Computed values

crystal  space group  case  theory  remark  interatomic distance of the most elongated Ti-O neighbor pair at 17.5% strain in tension [angstrom]  interatomic distance of the most elongated Ti-O neighbor pair at 20% strain in tension [angstrom]  interatomic distance of the most elongated Ti-O neighbor pair at 22.5% strain in tension [angstrom]  interatomic distance of the most elongated Ti-O neighbor pair at 25% strain in tension [angstrom]
titania  No. 141  anatase, pulled along [001] with all other stresses relaxed to zero  r²SCAN  past the first instability in r2SCAN  2.190  2.231  2.276  2.324